Computed values

tetragonal Ga₄In₃ZnBa₂ (P4̄m2, No. 115), neutral V(Ga) center (site 3 of 3), 30-atom simulation cell
functional: HSE
electronic density of states near the Fermi level (within about 0.4 eV): 0.309 states/eV per atom